DFT results

Q: What does a mean-field microkinetic model on rev-vdW-DF2 (worse than guessing on published processes) give for the Ru(C6H6)(CHD)/O2/H2 thermal ALD process for Ru on Ru(10-15) (doses: 10 Pa for 2 s then 100 Pa for 10 s then 100 Pa for 10 s, with 5 s purges, chd: 1,3-cyclohexadiene) (remark: this model missed its lab check; every site acts as a step edge in the model; the precursor already loosens a ligand as it lands; the model has no sink for the precursor's carbon, so any that stays limits growth; self-limited growth)?
A: The net number of Ru atoms deposited per unit area per cycle at 300 °C is 22 atoms/nm².